First-principles data

Crystal  Symmetry  Theory  Result
Sr2RhPtSn4  Amm2  r²SCAN  ρλ product along the least favorable axis 23.6 ×10⁻¹⁶ Ω m²
tetragonal Fe5CoRh2  #139  r²SCAN  imaginary part of the interband dielectric function at 0.5 eV 46; imaginary part of the interband dielectric function at 0.75 eV 44; imaginary part of the interband dielectric function at 1 eV 47; imaginary part of the interband dielectric function at 1.25 eV 32; imaginary part of the interband dielectric function at 1.5 eV 25; imaginary part of the interband dielectric function at 2 eV 23
rhombohedral CaMn3(CO3)4  #155  r2SCAN+U  E_above_hull 15 meV/atom; mass per unit volume 3.34 g/cm³
tetragonal Eu2Sc2Ge2O  #139  r²SCAN  D(E_F) 0.17 per eV per atom
orthorhombic RbBiCr2O8  #52  r²SCAN  hole effective mass along the b axis 2.3 m₀; hole effective mass along a 3.7 m₀; hole effective mass along [001] 8.0 m₀
Sc6SiTe3Se2  C2/m  r²SCAN  bulk modulus 73 GPa
tetragonal Zr5SnSi2  #140  r²SCAN  4d orbital population per Zr atom (occupied states) 3.1; occupied Zr 4d band centre relative to E_F -1.54 eV; 5s orbital population per Sn atom (occupied states) 1.3; occupied Sn 5s band centre relative to E_F -7.84 eV; 5p orbital population per Sn atom (occupied states) 3.1; occupied Sn 5p band centre relative to E_F -2.44 eV
rhombohedral TlGdSeS  #160  r2SCAN+rVV10  E_above_hull 2 meV/atom; cohesive energy 4.74 eV/atom; mass per unit volume 7.09 g/cm³; formation energy per atom including spin-orbit coupling -1.593 eV/atom
monoclinic NaTlMnBr4  #11  r2SCAN+U+rVV10  hole effective mass at 2 degrees from the crystallographic c direction 1.1 m₀; hole effective mass along the b axis 4.4 m₀; hole mass 2° off the bc-plane normal 12 m₀
K2PbBeBr6  R3  r2SCAN+rVV10 shifted to the HSE06 gap  zero-frequency electronic refractive index 1.78; high-frequency dielectric constant 3.16; RI at 589 nm 1.83; static electronic birefringence 0.062; birefringence Δn at 589 nm 0.068; Abbe number 23
tetragonal Ti4IrZn  #123  r²SCAN  elastic constant C11 264 GPa; elastic constant C12 91.3 GPa; elastic constant C13 123 GPa; elastic constant C33 172 GPa; elastic constant C44 120 GPa; elastic constant C66 80.6 GPa
tetragonal Ca6AgIn2  #136  r²SCAN  V_zz(Ag) -2.60 ×10²¹ V/m²; electric field gradient asymmetry η at the silver nucleus 0.14; V_zz(In) -6.39 ×10²¹ V/m²; electric field gradient asymmetry η at the indium nucleus 0.49; absolute value of the nuclear quadrupole coupling constant of indium 119 MHz; highest In NQR frequency 19.5 MHz
tetragonal La2MgIr3Al4  #115  r²SCAN  volume per atom 19.7 Å³/atom
Ag2P3  C2/m  r2SCAN shifted to the HSE06 gap  calculated absorption onset energy minus bandgap 0.60 eV; photon energy hν at the 10 per micron onset of direct absorption 2.00 eV; α at 589 nm (direct transitions only) 13 per μm; photovoltaic efficiency limit of a 0.5 μm film from direct optical transitions 16.1 %
monoclinic SrPb(OH)2Br2  #8  r²SCAN  V_zz(Sr) 4.87 ×10²¹ V/m²; electric field gradient asymmetry η at the strontium nucleus 0.80; absolute value of the nuclear quadrupole coupling constant of strontium 35.9 MHz; highest Sr NQR frequency 5.66 MHz; V_zz(Pb) 20.6 ×10²¹ V/m²; electric field gradient asymmetry η at the lead nucleus 0.95
BaLaNi10  Pmmm  r²SCAN  plasma frequency ω_p 3.65 eV; v_F,rms 3.27 ×10⁵ m/s; ρ_0 × λ 14.1 ×10⁻¹⁶ Ω m²; plasma frequency along the direction where it is lowest 3.39 eV; plasma frequency along the direction where it is highest 4.10 eV; ρ_0λ along the best axis 11.0 ×10⁻¹⁶ Ω m²